Calculated properties

When an ordered monolayer of the alcohol C4H10O (R-OH → RO* + H*, R = butyl, H* on a surface anion) on pristine Cu2O(111) is calculated with BEEF-vdW on rev-vdW-DF2 geometries (remark: not checked against measurements; a non-stoichiometric surface may be more stable; a small difference, which magnifies errors; at one density or more, not every molecule is bonded to the surface; at one density or more, protons moved, so the layer isn't quite the equation's product; at one density or more, includes a rearrangement of the surface), the differential reaction energy per molecule from 3.23 to 4.84 molecules/nm² (negative = favorable) is -0.7 eV.
When an ordered monolayer of the thiol C10H5F17S (R-SH → RS* + H*, R = 1H,1H,2H,2H-perfluorodecyl, H* on a surface anion) on bare rutile SnO2(110) is calculated with r2SCAN+rVV10 on rev-vdW-DF2 geometries (remark: not checked against measurements; sensitive to the slab's thickness; a small difference, which magnifies errors), the differential reaction energy per molecule from 1.86 to 2.33 molecules/nm² (negative = favorable) is -2.4 eV and the differential reaction energy per molecule from 2.33 to 3.11 molecules/nm² (negative = favorable) is -2.7 eV.
When an ordered monolayer of the amine C6H7N (R-NH2 → RNH2*, R = phenyl) on bare (111)-oriented iridium surface is calculated with rev-vdW-DF2 (remark: not checked against measurements; a thicker slab probably binds a little more strongly; a small difference, which magnifies errors; at one density or more, not every molecule is bonded to the surface), the differential reaction energy per molecule from 3.93 to 4.49 molecules/nm² (negative = favorable) is -0.5 eV and the differential reaction energy per molecule from 4.49 to 5.24 molecules/nm² (negative = favorable) is -0.1 eV.
We ran r2SCAN+rVV10 on rev-vdW-DF2 geometries on an ordered monolayer of the phosphonic acid C6H7O3P (R-PO(OH)2 → RPO3* + H2, R = phenyl) on bare (111)-oriented rhodium surface (remark: not checked against measurements; a small difference, which magnifies errors) and found that its differential reaction energy per molecule from 3.22 to 4.02 molecules/nm² (negative = favorable) is -1.7 eV and its differential reaction energy per molecule from 4.02 to 4.60 molecules/nm² (negative = favorable) is -1.0 eV.